Crystal  Space group  Theory  Calculated lowest direct band-gap energy E_dir [eV]
Zn3InGaO6  R3m  PW91  0.982